DFT results

Calculations on Si on In's site at the P core of the 30° Shockley partial in cubic InP (F-43m) (Burgers vector 1/6⟨112⟩, line along ⟨110⟩, glide plane (111), core structure: glide set, with its core atoms paired along the line, one defect per 16.7 Å of line) with r2SCAN yield a distance from Si to its nearest atom (in the bulk, charge +1) of 2.31 Å and a Löwdin charge of Si (in the bulk, charge +1) of 0.48 e.